Q: What does r2SCAN+rVV10 give for orthorhombic SrCu₃O₄ (space group Cmmm, #65)?
A: The density is 5.46 g/cm3 and the crystal binding energy relative to isolated atoms is 4.58 eV/atom.

Q: What does DFT-r2SCAN give for orthorhombic W₃ReB₄ (space group Amm2, #38)?
A: The density is 15.83 g/cm3, the energy above the convex hull of competing phases is 81 meV per atom, the crystal binding energy relative to isolated atoms is 7.32 eV/atom and the total density of states (TDOS) at E_F is 0.37 per eV per atom.

Task: estimate the r2SCAN+rVV10 result for tetragonal SiAsH (space group I-4, #82).
Answer: density 3.24 g/cm3, energy above the convex hull of competing phases 82 meV per atom and crystal binding energy relative to isolated atoms 3.40 eV/atom

Q: What does r2SCAN+U+rVV10 give for orthorhombic RbMnCl₄ (space group Amm2, #38)?
A: The density is 2.77 g/cm3, the energy above the convex hull of competing phases is 83 meV per atom and the total density of states (TDOS) at E_F is 0.10 per eV per atom.

Task: estimate the rev-vdW-DF2 result for rhombohedral AsF₃ (space group R3m, #160).
Answer: density 3.15 g/cm3 and energy above the convex hull of competing phases 15 meV per atom

Task: estimate the r2SCAN+rVV10 result for FeGa2Ge (space group P42/mnm).
Answer: density 7.12 g/cm3, energy above the convex hull of competing phases 109 meV per atom, crystal binding energy relative to isolated atoms 3.74 eV/atom and total density of states (TDOS) at E_F 0.26 per eV per atom

Task: estimate the r2SCAN+rVV10 result for tetragonal Li₂TlVO₄ (space group I-42m, #121).
Answer: density 5.34 g/cm3 and crystal binding energy relative to isolated atoms 4.93 eV/atom

Q: What does DFT-r2SCAN give for hexagonal Pd₃Pt₃In₂Ge (space group P-62m, #189)?
A: The density is 13.79 g/cm3, the crystal binding energy relative to isolated atoms is 4.67 eV/atom and the total density of states (TDOS) at E_F is 0.33 per eV per atom.

Task: estimate the DFT-r2SCAN result for orthorhombic CaLa₃Co₃C₃ (space group Amm2, #38).
Answer: density 5.38 g/cm3, crystal binding energy relative to isolated atoms 5.23 eV/atom and total density of states (TDOS) at E_F 0.44 per eV per atom

Q: What does DFT-r2SCAN give for tetragonal KLaFe₂O₆ (space group P4/mmm, #123)?
A: The density is 5.68 g/cm3, the crystal binding energy relative to isolated atoms is 5.28 eV/atom and the total density of states (TDOS) at E_F is 0.119 per eV per atom.

Task: estimate the DFT-PBE result for orthorhombic K₂ZrS₃ (space group Cmc2₁, #36).
Answer: density 2.47 g/cm3, energy above the convex hull of competing phases -120 meV per atom and crystal binding energy relative to isolated atoms 4.36 eV/atom

Q: What does r2SCAN+rVV10 give for trigonal NdAlTeO₆ (space group P-31c, #163)?
A: The density is 5.83 g/cm3 and the energy above the convex hull of competing phases is -8 meV per atom.